Calculated properties

When CrGa4 in C2/m (+2% biaxial strain in the (001) plane) is calculated with GGA-PBE, the longest distance from Cr to its first shell of neighbours is 2.920 Å and the strain normal to the (001) plane is -1.466 %.

We ran GGA-PBEsol on WCr3O8 in Cmmm (+1.6% biaxial strain in the (001) plane) and found that its longest distance from Cr to its first shell of neighbours is 1.982 Å and its strain normal to the (001) plane is -1.159 %.

We ran GGA-PBEsol on CrTiCN in Pmmm and found that its longest distance from Cr to its first shell of neighbours is 2.103 Å.

When CrMoW2N4 in Cm (biaxially strained by -0.75% in the (100) plane) is calculated with GGA-PBE (remark: doubtful), the longest distance from Cr to its first shell of neighbours is 2.170 Å and the strain normal to the (100) plane is 0.433 %.

We ran rVV10 on CrMoSe6 in Pm (external pressure of 1.5 GPa) and found that its longest distance from Cr to its first shell of neighbours is 2.322 Å and its change in volume is -7.630 %.

When Cr5Te8 in C2/m (biaxially strained by +1% in the (001) plane) is calculated with LDA, the longest distance from Cr to its first shell of neighbours is 2.791 Å and the strain normal to the (001) plane is -0.675 %.

We ran GGA-PBEsol on Cr3Na3GeO8 in P2/m (uniaxial strain ε = -2% along [010]) and found that its longest distance from Cr to its first shell of neighbours is 2.009 Å and its mean transverse strain is 0.446 %.

We ran GGA-PBEsol on Cr3KO8 in C2/m (uniaxial strain ε = +1% along [001]) and found that its longest distance from Cr to its first shell of neighbours is 1.921 Å and its mean transverse strain is -0.114 %.

We ran LDA on HfTi2CrN4 in P2/m (biaxially strained by -0.8% in the (001) plane) and found that its longest distance from Cr to its first shell of neighbours is 2.102 Å and its strain normal to the (001) plane is 0.658 %.

When CrMoN2 in Pmm2 (+2% biaxial strain in the (001) plane) is calculated with GGA-PBE, the longest distance from Cr to its first shell of neighbours is 2.123 Å and the strain normal to the (001) plane is -1.097 %.

When Cr3Nb2Hf3N8 in Pm (biaxially strained by +3% in the (100) plane) is calculated with GGA-PBEsol, the longest distance from Cr to its first shell of neighbours is 2.192 Å and the strain normal to the (100) plane is -1.982 %.

We ran GGA-PBEsol on CrCo2CuO4 in C2/m (biaxially strained by +1% in the (001) plane) and found that its longest distance from Cr to its first shell of neighbours is 1.893 Å and its strain normal to the (001) plane is -0.997 %.

We ran GGA-PBEsol on AlCr2B2 in Cmmm and found that its longest distance from Cr to its first shell of neighbours is 2.166 Å.

We ran GGA-PBEsol on CrZrHfN3 in Imm2 (external pressure of 4 GPa) (remark: doubtful) and found that its longest distance from Cr to its first shell of neighbours is 1.764 Å and its change in volume is -1.431 %.

When CrVH in Cm (biaxially strained by +1.5% in the (001) plane) is calculated with GGA-PBE, the longest distance from Cr to its first shell of neighbours is 1.749 Å and the strain normal to the (001) plane is -1.380 %.

When Cr3Mo in Cmmm (uniaxial strain ε = +1% along [010]) is calculated with GGA-PBEsol, the longest distance from Cr to its first shell of neighbours is 2.999 Å and the mean transverse strain is -0.294 %.